Calculated properties

## Ca2ZrTiO6 in P4mm
SevenNet-0 (machine-learned potential) results
elastic constant C11: 181.0 GPa
elastic constant C12: 46.05 GPa
elastic constant C13: 59.27 GPa
elastic constant C33: 48.09 GPa
elastic constant C44: -29.96 GPa